Calculated properties

crystal & space group & case & functional & calculated band gap [eV] \\
\hline
MgZn4Te5 & R3m & (11-20) surface, 4.3 Å film & DFT (PBEsol) & 2.14 \\
hexagonal As1 Be1 Na1 & P63/mmc & (11-20) face, film thickness 3.8 Å & DFT (PBEsol) & 1.63 \\
H1 Sn3 & - & 2D sheet, Br substituted for the outermost H atoms & RPBE & 0.00 \\
Hf3 S5 Se1 & - & 2D sheet & DFT (PBEsol) & 1.04 \\
trigonal ordered Si0.5Ge0.25Sn0.25 & P3m1 & - & DFT (PBEsol) & 0.00 \\
boron nitride (BN) & - & 2D sheet & DFT (PBEsol) & 4.65 \\
Hf2ZrSe4Te2 & C2/m & sheet, 2 layers & PBE+D3(BJ) & 0.00 \\
tetragonal Al5 Ni2 Pt1 Ru2 & P4/mmm & (1 1 0) face, film thickness 8.5 Å & r2SCAN+rVV10 & 0.00 \\